Calculated properties

crystal  symmetry  method  result
tetragonal NbW7  P4/mmm  DFT (r2SCAN)  interband ε2 (3 eV) 20; interband ε2 (5 eV) 21
tetragonal ScFe2B2  I4/mmm  DFT (r2SCAN)  interband ε2 (3 eV) 15; interband ε2 (5 eV) 7.2
orthorhombic SrRhBi3  Pmn21  r²SCAN+rVV10  interband ε2 (0.5 eV) 54; interband ε2 (0.75 eV) 37; interband ε2 (1 eV) 28; interband ε2 (1.25 eV) 24; interband ε2 (1.5 eV) 24; interband ε2 (2 eV) 20
tetragonal PrZn11  I41/amd  DFT (r2SCAN)  interband ε2 (0.5 eV) 64; interband ε2 (0.75 eV) 54; interband ε2 (1 eV) 40; interband ε2 (1.25 eV) 37; interband ε2 (1.5 eV) 43; interband ε2 (2 eV) 46
orthorhombic ZrTiTe  Pnma  DFT (r2SCAN)  interband ε2 (3 eV) 13; interband ε2 (5 eV) 7.5
tetragonal Sr2GaBi4  I4/mmm  r²SCAN+rVV10  interband ε2 (0.5 eV) 47; interband ε2 (0.75 eV) 31; interband ε2 (1 eV) 25; interband ε2 (1.25 eV) 22; interband ε2 (1.5 eV) 20; interband ε2 (2 eV) 14
tetragonal Y2PdCu4Ga3  P-4m2  DFT (r2SCAN)  interband ε2 (0.5 eV) 125; interband ε2 (0.75 eV) 61; interband ε2 (1 eV) 38; interband ε2 (1.25 eV) 25; interband ε2 (1.5 eV) 14; interband ε2 (2 eV) 7.6
rhombohedral NiCu6  R-3m  DFT (r2SCAN)  interband ε2 (0.5 eV) 66; interband ε2 (0.75 eV) 27; interband ε2 (1 eV) 23; interband ε2 (1.25 eV) 23; interband ε2 (1.5 eV) 20; interband ε2 (2 eV) 13
orthorhombic YSc3  Imm2  DFT (r2SCAN)  interband ε2 (3 eV) 9.0; interband ε2 (5 eV) 3.7
Ti5TaRh4  P4/mmm  DFT (r2SCAN)  interband ε2 (0.5 eV) 82; interband ε2 (0.75 eV) 54; interband ε2 (1 eV) 39; interband ε2 (1.25 eV) 31; interband ε2 (1.5 eV) 21; interband ε2 (2 eV) 16
La2NiCu3As4  P-4m2  DFT (r2SCAN)  interband ε2 (3 eV) 11; interband ε2 (5 eV) 8.2
tetragonal Ca2Zn  I4/mmm  DFT (r2SCAN)  interband ε2 (0.5 eV) 61; interband ε2 (0.75 eV) 28; interband ε2 (1 eV) 18; interband ε2 (1.25 eV) 14; interband ε2 (1.5 eV) 14; interband ε2 (2 eV) 5.2
tetragonal Nd2Re3Si5  P4/mnc  DFT (r2SCAN)  interband ε2 (0.5 eV) 35; interband ε2 (0.75 eV) 31; interband ε2 (1 eV) 29; interband ε2 (1.25 eV) 22; interband ε2 (1.5 eV) 18; interband ε2 (2 eV) 15
monoclinic Cu3Au2Zn2  C2/m  DFT (r2SCAN)  interband ε2 (0.5 eV) 101; interband ε2 (0.75 eV) 60; interband ε2 (1 eV) 28; interband ε2 (1.25 eV) 16; interband ε2 (1.5 eV) 11; interband ε2 (2 eV) 6.1
Sc3Mg3IrGe2  P-62m  DFT (r2SCAN)  interband ε2 (0.5 eV) 43; interband ε2 (0.75 eV) 34; interband ε2 (1 eV) 27; interband ε2 (1.25 eV) 17; interband ε2 (1.5 eV) 25; interband ε2 (2 eV) 11
LaPt3Si  I4mm  DFT (r2SCAN)  interband ε2 (3 eV) 15; interband ε2 (5 eV) 6.9